{"formula": "a single Cu adatom on Ru(0001) with Sn in a quarter of its top layer", "xc": "DFT (PBEsol)", "remark": "the added element's arrangement is assumed", "d_TS(ad–Ru), shortest, lowest-barrier hop [angstrom]": 2.35, "adatom z coordinate at the saddle point of the easiest hop, with the clean surface's topmost atom at z = 0 [angstrom]": 1.59, "Bader charge at the saddle point of the lowest-barrier hop [e]": 0.03, "magnitude of the Hirshfeld atomic spin population N↑ − N↓ of the adatom at the easiest hop's saddle point [μ_B]": 0.00}